Simulation summary

Crystal; Symmetry; Case; Method; Remark; Total magnetic moment per atom [μB/atom]
PtRhMnMg; -; slab model of the (110) surface, ≈9 Å thick, Mg → Li substitution at the outermost Mg sites; r2SCAN; -; 1.27
Co2TeO3Cl2; P2_1/m; nanosheet, 2-layer slab; HSE06; -; 0.75
Ni5Co4; I4/mmm; -; HISS; -; 1.29
NpNa4O5; I4/m; -; PBEsol+U; -; 0.10
RuNiLa2O6(010) surface; P2_1/c; slab thickness = 8.5 Å; r2SCAN; -; 0.40
Rb3Mn2Br7; I4/mmm; -; HSE06; not the ground state; 0.83
γ-manganese dioxide(001) surface; C2/m; slab thickness = 10.5 Å; LDA; not the ground state; 1.00
FeScC2(100) surface; P4/nmm; slab thickness = 6.6 Å; PBEsol+SOC; -; 0.47
U2Ir2Sn; P4/mbm; (100) surface, 3.8 Å film; PBEsol+SOC; -; 0.60
Nb2Cu3O8; P-1; -; PBEsol; not the ground state; 0.21
NiPt2Fe3(110) surface; P4/mmm; slab thickness = 5.6 Å; HISS; -; 1.93
Ni2Sc3Mg2; -; slab model of the (110) surface, thickness ≈ 11 Å, indices referred to the ordered cell, Cd substituted for the outermost Mg; HSEsol; -; 0.10
TiDyGe; -; slab model of the (001) surface, ≈8 Å thick, Dy → Er substitution at the outermost Dy sites; r2SCAN; -; 1.14
NpB12 (neptunium dodecaboride); Fm-3m; -; v2-sregTM; -; 0.27
CoPdPt2Cu10; Pm; -; r2SCAN; -; 0.14
Fe2BaSe4(100) surface; I4/m; slab thickness = 11.5 Å; PBEsol; -; 0.28
MnFe3PtPd; -; (110) film, about 8 Å thick (on the ordered crystal's own axes), with Ni for the outermost Mn; vdW-DF2; doubtful; 1.23
SnVO4; Cmmm; -; HISS; -; 0.17
Rb2CuCl2Br2; Cmce; (001) surface, 7.1 Å film; PBEsol; -; 0.14
Mn2BaC2; I4/mmm; -; LDA; -; 0.30
V2PdTe6; C2/m; nanosheet, 2-layer slab; LDA; -; 0.24
Ni5Fe4; -; slab model of the (100) surface, parent-cubic {110} orientation, thickness of about 11 Å, with replacement of the outermost iron by cobalt; r2SCAN; -; 1.61
ZrVSnSe6; Cm; -; r2SCAN+D3(BJ); -; 0.12
FePt2; I4/mmm; (001) surface, 17.0 Å film; PBEsol; -; 1.23
ReAgKBr5Cl; P1; -; r2SCANh; -; 0.33
AlGa2Mn3(100) surface; Cmmm; slab thickness = 7.6 Å; GAM; -; 1.75
ZnCoIr2(110) surface; P4mm; slab thickness = 5.7 Å; PBEsol; -; 0.44
Ni7Cu3; C2/m; (100) surface, 12.3 Å film; r2SCAN; -; 0.43
Mn3Zn2Ga2; C2/m; -; LDA; -; 1.22
SnVWMoS8; Cm; -; LDA; -; 0.06
GaAlTi6C; F-43m; -; rev-vdW-DF2; -; 0.22
VMg5O6; C2/m; -; LDA+U+SOC; -; 0.25